With PBEsol, we obtain for Mn<sub>3</sub>FeCo<sub>2</sub>Ni<sub>6</sub> (Pmm2) (-1% biaxial strain in the (001) plane) a net magnetic moment μ of 1.3 μB/atom.

With HSE06, we obtain for Li<sub>3</sub>CuF<sub>6</sub> (R3) (on the lattice of Li3AgF6) a largest local magnetic moment (spin contribution) of 1.209 μB.

Calculations on Ti<sub>2</sub>MnFePd<sub>2</sub>Al<sub>2</sub> (P-4m2) with MACE-MPA-0 (machine-learned potential) yield a single-crystal elastic constant C44 of 81.95 GPa, a Poisson's ratio (Hill) of 0.304, a longitudinal wave velocity of the polycrystalline aggregate of 5.506 km/s, an isotropic aggregate V<sub>S</sub> of 2.921 km/s and a Debye temperature Θ<sub>D</sub> from the average sound velocity of 404.8 K.

With mTASK, we obtain for Mg<sub>6</sub>GeO<sub>8</sub> (Fm-3m) (-1.6% biaxial strain in the (001) plane) a hole effective mass (harmonic mean over directions) of 1.460 m₀.

Calculations on WV<sub>2</sub>SnS<sub>8</sub> (P2/m) with BEEF-vdW (remark: doubtful: it relaxed to a cell whose proportions differ from the given one's by over 8%) yield a density of states N(E) averaged over approximately E<sub>F</sub> ± 0.4 eV of 0.631 states/eV per atom, a spin polarization near E<sub>F</sub> of 39.13 % and a largest local magnetic moment (spin contribution) of 1.291 μB.

With BEEF-vdW, we obtain for Ir<sub>3</sub>Ga (Fm-3m) a net magnetic moment μ of 0.3 μB/atom.

Calculations on LaTaO<sub>4</sub> (I4<sub>1</sub>/amd) with HSE06 yield a single-crystal elastic constant C33 of 249.5 GPa, a single-crystal elastic constant C44 of 31.27 GPa, a Poisson's ratio (Hill) of 0.358, a longitudinal wave velocity of the polycrystalline aggregate of 5.090 km/s, an isotropic aggregate V<sub>S</sub> of 2.392 km/s and a Debye temperature Θ<sub>D</sub> from the average sound velocity of 314.9 K.

Calculations on CrZrTaC<sub>3</sub> (Imm2) with PBEsol yield a net magnetic moment μ of 0.3 μB/atom.

Calculations on SO<sub>2</sub> (P2<sub>1</sub>) with CAM-B3LYP yield a calculated direct band gap of 8.314 eV.

With PBEsol, we obtain for In<sub>5</sub>P<sub>4</sub>As (R-3m) a volume per atom of 21 Å3/atom.

With TM, we obtain for Lu<sub>3</sub>GaO (Pm-3m) a density of states N(E) averaged over approximately E<sub>F</sub> ± 0.2 eV of 0.605 states/eV per atom.

With PET-OMAD-S (machine-learned potential), we obtain for Zr4Pt4SnGeSi2 (Pm) (-1.2% uniaxial strain along [001]) a volume per atom of 19 Å3/atom.